Computed values

* LaAuIn (space group Pnma, orthorhombic): r²SCAN density of states within about 0.4 eV of the Fermi level 0.658 states/eV per atom
* CdHg2Zn2Se5 (space group F222, orthorhombic), Se-site Sb (next to 2 Hg and 2 Zn), 1 out of 15: PET-OMat-S (machine-learned potential) substitution energy 1.49 eV
* La4RhIn (space group C2/c, monoclinic): r²SCAN density of states within about 0.4 eV of the Fermi level 0.947 states/eV per atom
* AuSn2Sb (space group R-3m, rhombohedral), (11-20) slab, t_film = 4.2 Å: r²SCAN+SOC (remark: doubtful: it includes the strain energy of another functional's geometry) surface energy 0.44 J/m²
* Mg4SeSTe2 (space group I-4): HSE06 computed band gap 3.26 eV
* Ta2Pd (space group P4/nmm, tetragonal): EAM (force field) (remark: without LO-TO splitting) highest zone-center phonon frequency 158 cm⁻¹
* UAu2Sn (space group R-3m, rhombohedral), Sn-site Al, 1 out of 8: r²SCAN (remark: doubtful: it includes the strain energy of another functional's geometry) substitution energy -1.97 eV
* Rb4AuICl2 (space group P2/m, monoclinic), neutral Au vacancy, 32-site supercell: HSE06 computed widest gap near the Fermi level 3.035 eV, computed gap between filled and empty levels 0.556 eV, net spin moment of the cell 1 μB, largest spin moment on one atom 0.009 μB
* V2CrMn (space group Fm-3m), (110) surface, 8.1 Å film: r²SCAN density of states within about 0.2 eV of the Fermi level 0.938 states/eV per atom
* NaO3Cl (space group P213), Mg substituting for Na, 1 in 8: SevenNet-0 (machine-learned potential) substitution energy -1.40 eV
* double perovskite Ca2AlTaO6, (0 1 0) slab, t_film = 8.1 Å: HSE06 computed band gap 4.73 eV
* TbRu3B2 (space group P6/mmm), O substituting for B, 16.7% O: PBEsol+SOC density of states within about 0.4 eV of the Fermi level 1.275 states/eV per atom, net spin moment of the cell 18.05 μB, largest spin moment on one atom 5.746 μB, largest orbital moment on one atom, in size 1.110 μB
* stannite Cu2HgSnTe4, Cu-site In, 1 out of 8: r²SCAN lattice constant a 6.320 Å, lattice constant c 12.58 Å, mean distance from the doped site to its 4 nearest neighbours 2.836 Å, change in volume per atom 3.733 %
* PtNi2Si3 (space group R3m, rhombohedral): r²SCAN+rVV10 (remark: doubtful: it includes the strain energy of another functional's geometry) formation energy -0.39 eV per atom
* Ag3Al7 (space group C2/m): PET-OMAD-S (machine-learned potential) bulk modulus 90 GPa
* AgBrCl (space group Cm), sheet, 1 layer: rVV10 formation energy -0.41 eV per atom